DFT (r2SCAN) run on AuLaO2 [No. 71] finished: V_zz(Au) = -42.0 ×10²¹ V/m², EFG asymmetry parameter η at the Au site = 0.55
r2SCAN + SOC run on CoIn4Mg [No. 51] finished: MAE density = 0.033 MJ/m³, E_MAE = 0.026 meV per magnetic atom
DFT (r2SCAN) run on Al2GeMgN4 [No. 121] (remark: signs depend on the cell's orientation) finished: electronic EO coefficient r63^el = 0.37 pm/V, electronic EO coefficient r41^el = 0.35 pm/V
r2SCAN with HSE06 band edges run on CaSnSr [No. 62], Mn_Ca, in the growth that favours it most finished: defect formation energy ΔH_D,q (q = 0, E_F = E_V) = 0.55 eV
r2SCAN + SOC run on BBaF3O [No. 14], electrons as charge carriers finished: maximum power factor per unit relaxation time (PF/τ) at 300 K = 5.5 ×10¹⁰ W/(m K² s)
DFT (r2SCAN) run on Ba3In2Zn3 [No. 63] finished: net magnetic moment μ = 0.00 μB/atom
r2SCAN with HSE06 band edges run on BO3PSr3 [No. 194], Be_B (remark: further charges may be stable) finished: d_FC (electron capture, initial charge state 0) = 0.37 eV, average phonon energy ⟨ħω⟩ for electron trapping at a defect of charge 0 = 44 meV, lower-bound Huang-Rhys factor for capture of an electron by the defect with charge 0 = 8.4, classical barrier for nonradiative electron capture in the 0 charge state = 3.04 eV, luminescence peak if a centre of charge 0 captures an electron radiatively = 2.11 eV, emission FWHM at 300 K for electron capture in charge state 0 = 0.36 eV
hybrid DFT (HSE06) run on 2H-MoS2 [No. 194], Ta_Mo-P_S pair finished: acceptor ionization energy (0/1−) = 0.11 eV
DFT (r2SCAN) run on amorphous Si3N4, interstitial C, mean over sites (remark: the same calculation in HSE06 failed its lab check in oxides; a learned potential made the glass) finished: (0/2−) defect level above the top of the valence band = 1.90 eV, (1+/2−) defect level above the top of the valence band = 1.51 eV
r2SCAN+rVV10 run on AuP2Sr2 [No. 12] finished: V_zz(Au) = 51.3 ×10²¹ V/m², EFG asymmetry parameter η at the Au site = 0.14, magnitude of the Au quadrupole coupling constant = 679 MHz, maximum gold nuclear quadrupole resonance (NQR) frequency = 340 MHz
DFT (r2SCAN) run on IrScSi [No. 189], iridium-193 Mössbauer spectra finished: nuclear quadrupole splitting of Ir = 2.32 mm/s, V_zz(Ir) = 15.0 ×10²¹ V/m², EFG asymmetry parameter η at the Ir site = 0.04
r2SCAN with HSE06 band edges run on chalcopyrite N2SnZn, Gd_Zn, in equilibrium with the phases into which the crystal would decompose (remark: further charges may be stable) finished: defect formation energy ΔH_D,q (q = +1, E_F = E_V) = -0.14 eV, defect formation energy ΔH_D,q (q = 0, E_F = E_V) = 1.02 eV
r2SCAN + SOC run on Ca2CuFeO3Se [No. 129] finished: MAE density = -0.23 MJ/m³, E_MAE = -0.16 meV per magnetic atom
DFT (r2SCAN) run on AuBaMg11 [No. 12] finished: magnitude of the Au quadrupole coupling constant = 56.7 MHz, maximum gold nuclear quadrupole resonance (NQR) frequency = 28.6 MHz
r2SCAN+rVV10 run on trigonal SiO2(10-10) on AlInN2(010) [wurtzite (10-10)] finished: work of separation W_sep = 2.37 J/m², potential step due to the interface dipole = 0.58 eV
hybrid DFT (HSE06) run on AlF6NaRb [No. 149] finished: theoretical energy gap = 0.91 eV